Simulation summary

a single Ta adatom on Au(111) | r²SCAN+rVV10 (remark: the adatom is metastable, as it's lower once it enters or rearranges the surface) | distance to the nearest Au atom (at its lowest site): 2.48 Å | height above the clean surface's outermost atom (at its lowest site): 1.53 Å | Bader charge (at its lowest site): 1.31 e | magnitude of its Hirshfeld spin moment (at its lowest site): 1.07 μB